* diamond-cubic Ge [Fd-3m], C on Ge's site next to N on Ge's site, at the measured lattice, charge -2, spin 1/2, about C1 symmetry, nucleus: Ge with 4 Ge at 2.46 to 2.52 Å, 5.59 Å from the atom with the most spin: PBEsol on HSE06 geometries (remark: probably depends on the cell's size; the isotropic part lacks core polarization) isotropic ⁷³Ge hyperfine constant -9.93 MHz, ⁷³Ge axial hyperfine parameter b (defined by A∥ = a + 2b) -1.27 MHz
* monoclinic O$_2$Zr [No. 14], defect pair of a strontium substitutional on zirconium and a niobium substitutional on zirconium (Sr$_\text{Zr}$–Nb$_\text{Zr}$), in the q = -1 charge state: r2SCAN (remark: such values missed their lab check, which had only other elements) initial-state Zr 3d core-level shift ΔE$_B$ with respect to the perfect crystal for the atom at 2.8 Å from the defect centre -0.10 eV
* In-Zn-O in the amorphous phase (In:Zn at. ratio 5:1), In atom (bonded to 6 O at 2.03 to 2.52 Å), pristine structure from quench run 6: LAK on r²SCAN geometries (remark: such values missed their lab check, which had only other elements; a learned potential made the glass) ¹¹⁵In NMR quadrupolar coupling parameter C_Q -176 MHz
* amorphous mixed oxide of indium, gallium and zinc in the atomic proportions 10:1:1, O atom (bonded to 3 In at 2.07 to 2.14 Å), pristine structure from quench run 7: LAK on r²SCAN geometries (remark: such values missed their lab check; a learned potential made the glass) ¹⁷O quadrupole coupling C_Q (eQV_zz/h) 4.04 MHz